| compound | symmetry | method | bulk modulus [GPa] | experiment |
|---|---|---|---|---|
| tetragonal Au3RhTa4 | I4/mmm | hybrid DFT (HSE06) | 225 | - |
| Sc2InAlN4 | P3m1 | LDA+SOC | 161 | - |
| ScAlSi | I41md | DFT (PBEsol) | 94 | - |
| rhombohedral Al2O3 | R-3 | DFT (r2SCAN) | 213 | Al2O3 (phase not stated): bulk modulus = 252 GPa (300 K) |